r2SCAN+rVV10 gives Ca2BiO6As [Cmc21] an E_form of -2.4 eV/atom. r2SCAN predicts that ErMn6Sn6 [P6/mmm] has an E_form of -0.2 eV/atom. r2SCAN gives RuSrO4 [I41/a] an E_form of -1.8 eV/atom. HSE06+D3 gives Ba3Sc2O5Cl2 [I4/mmm] an E_form of -3.4 eV/atom. r2SCAN predicts that Os2Ni5 [C2/c] has an E_form of 0.1 eV/atom. r2SCAN gives Al2RhSi2 [C2/m] an E_form of -0.4 eV/atom. r2SCAN+rVV10 gives Sr3AlO4F [I4/mcm] an E_form of -3.4 eV/atom. r2SCAN+rVV10 gives W4Ta5 [I4/mmm] an E_form of -0.1 eV/atom.